m-HfO2, substitutional N on the O site adjacent to substitutional N on the O site, charge +2, spin 1, on the O site with 3 Hf at a mean 2.08 Å and the O site with 3 Hf at a mean 2.08 Å, about C1 symmetry, nucleus: O with 4 Hf at 2.15 to 2.25 Å, 2.84 Å from the atom with the most spin by DD-PBE0 on HSE06 geometries → isotropic ¹⁷O hyperfine coupling a -2.18 MHz, axial ¹⁷O hyperfine coupling b (A∥ = a + 2b) -1.78 MHz, net spin on the atom (in its Voronoi cell) 0.023 electrons
dissociation of RuHCl3 into RuHCl2 and Cl in the gas phase by B2GP-PLYP-D3(BJ)//ωB97X-D3(BJ) (remark: not checked against measurements; a ground state's spin is unsure) → bond dissociation energy at 0 K 2.61 eV
Si (Fd-3m), Cu interstitial at the (111) ISF, charge +1, relative to its lowest site in the bulk by r2SCAN (VASP) (remark: not checked against measurements) → site energy (0.0 Å from the fault's middle, beside 6 Si) -0.068 eV, site energy (1.6 Å from the fault's middle, beside 2 Si) -0.014 eV, site energy (1.6 Å from the fault's middle, beside 6 Si, the lower of its 2 distinct values) 0.029 eV, site energy (1.6 Å from the fault's middle, beside 6 Si, the higher of its 2 distinct values) 0.202 eV, site energy (3.0 Å from the fault's middle, beside 6 Si) 0.016 eV, site energy (4.4 Å from the fault's middle, beside 4 Si) -0.020 eV
S occupying Si sites at the (131) twin plane in C54 TiSi2, 2.74 solute atoms per nm², with a the shortest axis and c the longest by r2SCAN + Landauer transport (remark: this method missed its lab check on pure metals' clean boundaries; may not be converged) → specific resistance added to the clean boundary's 0.22 fΩ m², specific resistance 2.16 fΩ m², mean electron reflection probability 57.4 %, Landauer conductance per area 0.2656 ×10¹⁵ S/m²
the reaction NH* → H* + N* on Al/Ni-terminated NiAl(110) precovered with 10.7 O per nm², 0.94 nm² cell by rev-vdW-DF2 (remark: this method missed its lab check on clean surfaces' barriers; the surface itself rearranges) → reverse activation barrier from the separately adsorbed products 1.18 eV, energy of the transition state less that on the clean surface, both relative to the gas -0.37 eV
H-passivated Ge(100)-2×1 surface (one H per dimer atom) relative to amorphous SiO2 with 4.1 OH groups per nm², initial uptake of SiH3Cl with no inhibitor, precursor at 10 Pa by transition-state theory on rev-vdW-DF2//r2SCAN+rVV10 (no better than guessing on published processes) (remark: this method missed its lab check on sticking probabilities; first steps on ideal surfaces, not a film's selectivity; one patch of a glass that a learned potential made; the slab has a lower form; this approach missed its lab check on selectivity) → log10 of the uptake rate on H-terminated Ge over that on SiO2 (400 °C) -4.1, log10 of the uptake rate on H-terminated Ge over that on SiO2 (500 °C) -3.4, log10 of the uptake rate on H-terminated Ge over that on SiO2 (600 °C) -2.8
gas-phase dissociative ionization e⁻ + BH2Me → BHMe + H⁺ + 2 e⁻ by CCSD(T)//ωB97X-D3(BJ) (remark: not checked against measurements) → thermochemical threshold energy at 0 K 18.03 eV
β-Si3N4(0001) with 6.0 NH2 and 6.0 NH per nm², C atom (bonded to 2 H, and to N of the surface) of intact adsorbed CH2, coverage 0.67 per nm² by HSE06 ΔSCF on r2SCAN+rVV10 geometries (remark: its lab check passed, but had no case like this; at best metastable, as a reacted form is lower) → core-level C 1s binding energy (from the vacuum level of the adsorbate-free surface, calibrated to one measured line) 287.08 eV
gas-phase ion-pair formation e⁻ + GaCl3(PMe3) → GaCl2(PMe3)⁺ + Cl⁻ + e⁻ by r2SCAN-D4//ωB97X-D3(BJ) (remark: not checked against measurements) → thermochemical threshold energy at 0 K 6.89 eV
reaction Mo(Cp)* + O* → Mo* + cyclo[CH(O)CHCHCHCH]* on Mo(111) by r2SCAN+rVV10//rev-vdW-DF2 (remark: this method puts whole depositions too far uphill) → reaction energy (each species adsorbed separately) 2.05 eV
the gas-phase ion-pair formation e⁻ + BuPO3H2 → CH2CH2P(O)(OH)2⁻ (rearranged) + C2H5⁺ + e⁻, parent molecule: butylphosphonic acid by ωB97M-V//ωB97X-D3(BJ) (remark: not checked against measurements) → thermochemical threshold energy at 0 K 8.31 eV
gaseous TaOCl, name: chlorooxotantalum by ωB97M-V//ωB97X-D3(BJ) → Ta 6s share of the extra electron's orbital in the relaxed anion 67 %, Ta 5d share of the extra electron's orbital in the relaxed anion 22 %, share of the extra electron's orbital in the relaxed anion that lies outside the free atoms' occupied shells 7 %, root-mean-square radius of the extra electron's orbital in the relaxed anion 2.0 Å
TaCl5 over a complete fcc-hollow H adlayer on Ru(0001), coverage 0.99 per nm², intact by rev-vdW-DF2 (remark: not checked against measurements) → adsorption energy (negative if bound) -0.46 eV
Br-covered W(110) (0.9 Br atoms per nm² on the terrace), etch step *WBr + *Br → WBr2(g) (the W is an adatom, and takes Br from the terrace), 1.13 nm² cell by RPBE//r2SCAN+rVV10 (remark: not checked against measurements; the initial surface has a lower form; the open-shell product is less sure) → reaction energy (to the separated products) 5.37 eV
gas-phase ion-pair dissociation e⁻ + BCl2(AsH3) → BCl(AsH3)⁺ + Cl⁻ + e⁻ by CCSD(T)//ωB97X-D3(BJ) (remark: not checked against measurements) → thermochemical threshold energy at 0 K 7.55 eV
In-Ga-Zn oxide (amorphous, 5:1:3 metal atomic ratio), O atom (bonded to 3 In and 1 Zn at 2.07 to 2.29 Å), defect-free, quenched sample 2 by r2SCAN with semicore states (remark: such values missed their lab check; a learned potential made the glass) → quadrupole coupling C_Q of ¹⁷O 2.56 MHz